Simulation summary

a free-standing (011) film of 8 cation layers cut from monoclinic (P21/c) Hf0.5Zr0.5O2, Hf and Zr in alternate planes, with 3 H2O taken up on each face per 38 Å² cell | r²SCAN+rVV10 (remark: not checked against measurements; sensitive to the arrangement of H) | avg. bond length of OH bound to 3 cations (lower-E_vac face): 2.30 Å | average net Bader charge of OH with 3 cation neighbors at the lower-vacuum-level surface: -0.71 e | average bond length of 1-fold cation-coordinated H₂O at the termination with the lower vacuum level: 2.31 Å | average Bader charge of H₂O bonded to 1 cation on the surface with the lower vacuum level: 0.00 e
free-standing ZrO₂ slab (parent phase: monoclinic P21/c, orientation: (-101), cation layers: 8), HCl adsorbed on both faces, 3 per 35 Å² on each | r²SCAN+rVV10 (remark: not checked against measurements) | average bond length of surface OH bridging 3 metal atoms: 2.30 Å | average Bader charge on surface OH groups coordinated to 3 metal atoms: -0.71 e | ⟨M–H₂O⟩ bond length for surface H₂O on 1 metal center: 2.22 Å | average Bader charge of surface H₂O bonded to 1 cation: -0.01 e
a free-standing (110) film of 8 cation layers cut from monoclinic (P21/c) HfO2, with 4 H2O taken up on each face per 38 Å² cell | r²SCAN+rVV10 (remark: not checked against measurements) | average bond length of surface OH bridging 3 metal atoms: 2.24 Å | average Bader charge on surface OH groups coordinated to 3 metal atoms: -0.70 e | Bader charge averaged over surface H₂O species that bind no cation: 0.00 e | ⟨M–H₂O⟩ bond length for surface H₂O on 1 metal center: 2.20 Å | average Bader charge of surface H₂O bonded to 1 cation: -0.01 e